Simulation summary

Formula  System  Method  Remark  Lower limit of log10(uptake rate on TiN(100) / uptake rate on SiOCH) at 150 °C  Lower limit of log10(uptake rate on TiN(100) / uptake rate on SiOCH) at 250 °C  Lower limit of log10(uptake rate on TiN(100) / uptake rate on SiOCH) at 350 °C  Upper limit of log10 of the uptake rate on TiN(100) over that on SiOCH at 150 °C  Upper limit of log10 of the uptake rate on TiN(100) over that on SiOCH at 250 °C  Upper limit of log10 of the uptake rate on TiN(100) over that on SiOCH at 350 °C
bare TiN(100) versus methylated amorphous SiO2 (a model of SiOCH), with 2.8 Si-CH3 and 1.4 OH per nm²  initial uptake of bis(ethylcyclopentadienyl)ruthenium after the inhibitor pyrrole (100 Pa; a full layer wherever it stays), precursor supplied at 10 Pa  transition-state theory on optB88-vdW//r2SCAN+rVV10 (no better than guessing on published processes)  r2SCAN+rVV10 missed its lab check on sticking probabilities; first steps on ideal surfaces, not a film's selectivity; one patch of a glass that a learned potential made; the limits are for a further step that takes 1 s or no time; the slab may have a lower form; this approach missed its lab check on selectivity; uptake on SiOCH may be too high; uptake on TiN(100) is rough  -17.8  -14.8  -15.3  -6.6  -6.2  -6.0